Simulation summary

* NiCo2Se4 in Fd-3m: r2SCAN density of electronic states g(E) within roughly 0.4 eV on either side of the Fermi level 0.503 states/eV per atom
* NbW2MoS8 in No. 25, (010) in-plane biaxial strain of +3%, no out-of-plane cell relaxation: r2SCAN+D3(BJ) density of electronic states g(E) within roughly 0.4 eV on either side of the Fermi level 0.211 states/eV per atom, elastic strain energy 27.25 meV per atom, half-trace of the in-plane stress tensor (compression negative) 7.818 GPa
* CoNi in R-3m: revTPSS density of electronic states g(E) within roughly 0.4 eV on either side of the Fermi level 1.086 states/eV per atom, degree of spin polarisation around E_F -70.49 %, largest single-site spin moment (m_max) 1.653 Bohr magnetons [experimental value: CoNi (Fm-3m): ordered moment 1.8 μB (for Co, neutron diffraction)]
* Ta4CN in No. 149, biaxial ε_∥ = -1.6%, (11-20) plane: PBEsol density of electronic states g(E) within roughly 0.4 eV on either side of the Fermi level 0.318 states/eV per atom, elastic strain energy 11.74 meV per atom, half-trace of the in-plane stress tensor (compression negative) -8.954 GPa
* Sb2PI in No. 156, pressure: 3 GPa: LDA density of electronic states g(E) within roughly 0.4 eV on either side of the Fermi level 0.408 states/eV per atom
* La2ScIn9 in No. 164: PBE density of electronic states g(E) within roughly 0.4 eV on either side of the Fermi level 0.486 states/eV per atom
* LiNbS2 in P-3m1: LDA density of electronic states g(E) within roughly 0.4 eV on either side of the Fermi level 0.328 states/eV per atom
* NbSSe in No. 187, P-6m2 atomic arrangement with 5% mixed pairs: r2SCAN (remark: doubtful) density of electronic states g(E) within roughly 0.4 eV on either side of the Fermi level 0.676 states/eV per atom
* VFeNiSi in I-4m2: PW91 density of electronic states g(E) within roughly 0.4 eV on either side of the Fermi level 0.999 states/eV per atom, largest single-site spin moment (m_max) 1.159 Bohr magnetons
* Hf3NbO8 in No. 115, (110) in-plane biaxial strain of +1.6%, no out-of-plane cell relaxation: r2SCAN (remark: doubtful: the average over energy may be far from the value at the Fermi level itself, and can even change the other way) density of electronic states g(E) within roughly 0.4 eV on either side of the Fermi level 0.255 states/eV per atom
* CdCuAl4O8 in No. 216, biaxial ε_∥ = +2%, (001) plane: PBE density of electronic states g(E) within roughly 0.4 eV on either side of the Fermi level 0.236 states/eV per atom, degree of spin polarisation around E_F -75.43 %, largest single-site spin moment (m_max) 0.596 Bohr magnetons, elastic strain energy 3.275 meV per atom, half-trace of the in-plane stress tensor (compression negative) 2.896 GPa
* CuInI4 in No. 166, biaxial ε_∥ = -1.5%, (0001) plane: PBE+D3(BJ) (remark: doubtful) density of electronic states g(E) within roughly 0.4 eV on either side of the Fermi level 0.747 states/eV per atom
* CuMnSb in I-4m2, -2% uniaxial strain along [110]: PBE density of electronic states g(E) within roughly 0.4 eV on either side of the Fermi level 0.379 states/eV per atom, largest single-site spin moment (m_max) 3.937 Bohr magnetons, elastic strain energy 1.158 meV per atom, tension-positive uniaxial stress -1.082 GPa [experimental value: unstrained CuMnSb (cubic, F-43m): ordered moment 3.9 μB (for Mn, 4.2 K)]
* CoNiSi4 in No. 166, uniaxial [0001] strain of -2.4%: PBEsol density of electronic states g(E) within roughly 0.4 eV on either side of the Fermi level 0.220 states/eV per atom
* Hf6C5 in C2/m, +2.4% biaxial strain in the (001) plane, other dimensions held: AM05 density of electronic states g(E) within roughly 0.4 eV on either side of the Fermi level 0.243 states/eV per atom
* Mo2VReS8 in No. 25, biaxial ε_∥ = +2%, (010) plane: PBE+D3(BJ) density of electronic states g(E) within roughly 0.4 eV on either side of the Fermi level 0.404 states/eV per atom, elastic strain energy 8.853 meV per atom, half-trace of the in-plane stress tensor (compression negative) 4.374 GPa
* Hf2S3Se in No. 44, with the lattice vectors of Mo2S3Se: optB88-vdW density of electronic states g(E) within roughly 0.4 eV on either side of the Fermi level 0.331 states/eV per atom
* LiHgB12 in P6/mmm, on the lattice of LiHgC12: r2SCAN (remark: doubtful: it relaxed to a cell whose proportions differ from the given one's by over 8%) density of electronic states g(E) within roughly 0.4 eV on either side of the Fermi level 0.366 states/eV per atom
* Hf5Zr2C7 in No. 139, biaxial ε_∥ = -3%, (001) plane: LDA density of electronic states g(E) within roughly 0.4 eV on either side of the Fermi level 0.149 states/eV per atom
* Hf3CN2 in No. 12, C2/m atomic arrangement with 50% mixed pairs: LDA density of electronic states g(E) within roughly 0.4 eV on either side of the Fermi level 0.243 states/eV per atom
* Ti3Ta3Al2C4 in No. 164, biaxial ε_∥ = +1.2%, (0001) plane: WC density of electronic states g(E) within roughly 0.4 eV on either side of the Fermi level 0.304 states/eV per atom
* TaReSi in Ima2, +1.5% biaxial strain in the (100) plane, other dimensions held: r2SCAN density of electronic states g(E) within roughly 0.4 eV on either side of the Fermi level 0.430 states/eV per atom, elastic strain energy 12.88 meV per atom, half-trace of the in-plane stress tensor (compression negative) 8.869 GPa
* Ti2Nb3VN6 in No. 8, biaxial ε_∥ = -2%, (001) plane: PBE density of electronic states g(E) within roughly 0.4 eV on either side of the Fermi level 0.453 states/eV per atom, elastic strain energy 15.00 meV per atom, half-trace of the in-plane stress tensor (compression negative) -12.18 GPa
* Al3B5As8 in No. 6, pressure: 6 GPa: LDA density of electronic states g(E) within roughly 0.4 eV on either side of the Fermi level 0.189 states/eV per atom